Calculated properties

Calculations on the gas-phase dissociative electron attachment e⁻ + iPrOH → CH3CHOH + CH3⁻ (parent molecule: isopropanol) with B2GP-PLYP-D3(BJ)//ωB97X-D3(BJ) (remark: not checked against measurements) yield a minimum energy thermochemically required for the reaction at 0 K of 3.60 eV. With r²SCAN, we obtain for Sc-substituted wurtzite AlN (25% cation-site substitution) ((0001) film, -2% biaxial strain, one Al₃₆Sc₁₂N₄₈ SQS) (remark: the same calculation in r2SCAN+rVV10 missed its lab check) an optical dielectric constant normal to the c-axis of 4.75 and a high-frequency relative permittivity ε∞ along c of 4.96. With PBE0-D3(BJ)/SMD//B3LYP-D4, we obtain for the splitting of the silicon model compound SiH₂(OH)-Si(SiH₃)₃ at the Si-Si bond by the OH⁻ anion in water (associative pathway, 3 additional explicit waters, etchant concentration 1 mol/L) (remark: this method missed its lab check; in ωB97M-V/SMD it lies below a neighboring minimum, so is no barrier from that side) a free energy of the Si–Si cleavage transition state TS2 at 25 °C relative to the reactants at infinite separation of 2.2 kJ mol⁻¹. With optB88-vdW//r2SCAN+rVV10, we obtain for the reaction [C2H6N]* + AlMe2(OiPr) → Me* + [C2H6N]AlMe(OiPr) (AlMe2(OiPr) = isopropoxodimethylaluminium) at a full inhibitor layer of bis(dimethylamino)dimethylsilane (bound by SiMe2(NMe2)2 → SiC4H12N* + C2H6N*; 1.3 per nm²) on bare W(110) (1.48 nm² cell) (remark: not checked against measurements; the separated products may be too high) an energy of the separated products relative to the separated reactants of 0.91 eV. With LAK on r2SCAN geometries, we obtain for a Ga atom (bonded to 4 O; 3.88 Å from the defect) at an O vacancy (charge +2; the missing O was bonded to 1 In and 2 Ga; nearest metals In at 2.1 Å, Ga at 2.6 Å, Ga at 2.6 Å, In at 3.3 Å and Zn at 3.4 Å) in low-density amorphous InGaZnO₄ (5.53 g/cm³) (remark: such values missed their lab check; a learned potential made the glass) a ⁷¹Ga quadrupolar coupling constant C_Q of 14.6 MHz. With RPBE//r2SCAN+rVV10, we obtain for the reaction ZnEt2 → C4H9Zn* + H* (by C-H scission, on the surface's metal atoms; ZnEt2 = diethylzinc) on TiN (100), bare (1.16 nm² surface unit cell) (remark: not checked against measurements) a reaction energy from the separated reactants to the adsorbed products of 1.51 eV. With RPBE, we obtain for the Si adatom on Pt-terminated I4/mmm Pt2Si(101) (ideal cut, lowest-energy termination) (remark: the same calculation in r2SCAN missed its lab check on pure metals' adatoms; this ideal face wouldn't be stable in equilibrium) a migration barrier along [010] of 0.37 eV, an Arrhenius activation energy for diffusion (formation + migration) in direction [010], stoichiometric material at 300 °C of 1.32 eV, an activation energy for migration across [010] of 0.37 eV and a sum of formation and migration energies for diffusion across [010], stoichiometric composition at 300 °C of 1.32 eV. With DD-r2SCAN, we obtain for a vacancy of Ga in beta-Ga2O3 [C2/m] (on the Ga site with 4 O neighbours at a mean 1.84 Å, net spin 1 μB at charge -2 and 0 μB at charge -3, in a metastable form at charge -3) (remark: one charge is never the lowest (negative U); an unsure charge correction; the host also self-traps holes; such values missed their lab check) a 0 K emission peak width (FWHM) for capture of a VBM hole by the -3 charge state of 0.59 eV. Calculations on CH₂NCH* on NiSi(010) (Ni/Si termination, cell with b < a < c) with optB88-vdW//rev-vdW-DF2 (remark: the same calculation in rev-vdW-DF2 missed its lab check) yield an energy of formation from CH₄(g), NH₃(g) and H₂(g) of 1.84 eV. Calculations on the reaction Si-C + HF → Si-F + H-C of one molecule with one Si-C bond in hydrogenated amorphous silicon carbonitride (SiCN:H) with 21% H (modelled as Si46N32C26H28) (at one 2.03 Å bond picked for a low transition state, with the attacked Si bonded to 2 N and 2 C, and the leaving C to 4 Si at angles of 112°, 121° and 131° to the bond, before the molecule comes) with r2SCAN+rVV10 (remark: the glass is a bond-switching model) yield a Bader charge on Si at the site of attack of 2.72 e and a Bader charge of the leaving carbon of -2.41 e. With TASK on r2SCAN geometries, we obtain for GaAs (F-43m) with S on 3.12% of the As sites (6.9×10²⁰ cm⁻³) (periodic array of neutral dopants, at the undoped r2SCAN lattice, no spin-orbit coupling) (remark: the same calculation in HSE06 missed its lab check) a calculated change in the gap between the host-like VBM and CBM on doping of -0.097 eV. With a collision-limit estimate on r2SCAN-D4//PBE0-D3(BJ), we obtain for the gas-phase reaction BCl2(Me-amd) → BCl2 + Me-amd (Me-amd: N,N'-dimethylacetamidinato) (remark: not checked against measurements) an upper bound on log10(k∞/s⁻¹) at 200 °C of -33.1, an upper bound on log10(k∞/s⁻¹) at 300 °C of -23.9 and an upper bound on log10(k∞/s⁻¹) at 400 °C of -17.4.